When V2SiO4 in Pmma is calculated with r²SCAN (remark: the magnetic order is undecided), the net magnetization is 0.00 Bohr magnetons per atom.

We ran r²SCAN+rVV10 on Ca4LaCu4O8Cl2 in I4/mmm and found that its net magnetization is 0.00 Bohr magnetons per atom.

We ran r²SCAN on YCu₆O₈ in Fm3̄m and found that its net magnetization is 0.06 Bohr magnetons per atom.

When Ba₂ZrTiS₆ in P2₁/c is calculated with r²SCAN, the high-frequency dielectric constant ε∞ (r2SCAN) is 7.68.

We ran r²SCAN on the PaPtAl(100) surface in F4̄3m and found that its surface energy γ is 1.53 J m⁻².

We ran r²SCAN+rVV10 on the Ga₆Te₅Se(112̄4) surface in P6̄2m and found that its surface energy γ is 0.54 J m⁻².

We ran r²SCAN on Hf2GeSi3 in Amm2 and found that its D_calc is 8.57 g/cc, its decomposition energy (negative if stable) is 38 meV/atom and its density of states at the Fermi level is 0.23 per eV per atom.

We ran r²SCAN+U on NiSn(OH)6 in P21 and found that its shear modulus of elasticity is 54 GPa and its Young's modulus is 129 GPa.

We ran r²SCAN on Mn2(TeO3)3 in P212121 and found that its bulk modulus B0 is 69 GPa.

We ran r²SCAN on NiPd₂Hg₂Al₂ in Cmmm and found that its D_calc is 10.86 g/cc, its decomposition energy (negative if stable) is 29 meV/atom, its E_coh is 3.52 eV atom⁻¹ and its density of states at the Fermi level is 0.32 per eV per atom.

When SrN₂ in I4/mmm is calculated with HSE06, the calculated Eg^dir is 1.70 eV.

When Zn₂SnSiN₄ in Pna2₁ is calculated with HSE06, the calculated Eg is 2.69 eV.

We ran r²SCAN+rVV10 on Ti₁₇N₁₈ in P3m1 and found that its calculated Eg is 0.00 eV.

We ran r²SCAN on Pt8GaAlGe6 in Pm and found that its D_calc is 13.40 g/cc, its decomposition energy (negative if stable) is 0 meV/atom, its E_coh is 5.28 eV atom⁻¹ and its density of states at the Fermi level is 0.24 per eV per atom.

When brownmillerite Ba₂In₂O₅ is calculated with r²SCAN+U, the shear modulus of elasticity is 42 GPa and the Young's modulus is 111 GPa.

We ran PBEsol on RbLaO(CO3) in P-6m2 and found that its cell volume per atom is 16.0 Å³/atom.

We ran r²SCAN on MoCo₃Ni₈ in R3̄m and found that its bulk modulus B0 is 214 GPa.

When Ta₄ReSb₁₁O₃₂ in P1 (spin polarization neglected) is calculated with r²SCAN, the enthalpy of formation is -1.95 eV atom⁻¹.

When the Pt₃Al₇(110) surface in Im3̄m is calculated with r²SCAN, the work function φ is 4.16 eV.

We ran r²SCAN on HfZrO₄ in P2₁ and found that its D_calc is 8.22 g/cc, its decomposition energy (negative if stable) is 19 meV/atom and its E_coh is 7.67 eV atom⁻¹.

When Ba₄GeTe₂ in I4̄2d is calculated with r²SCAN+rVV10, the cell volume per atom is 39.1 Å³/atom.

We ran HSE06 on Cu2MgSnTe4 in I-42m and found that its calculated Eg^dir is 0.93 eV and its calculated SOC-corrected band gap is 0.71 eV.

When the Ag₂Cu₂TeO₆(110) surface in C2/m is calculated with r²SCAN, the anion-site hydrogen adsorption energy ΔE_ads is -0.63 eV.

We ran r²SCAN on the SrSO₄(001) surface in Cmcm and found that its surface energy γ is 0.37 J m⁻².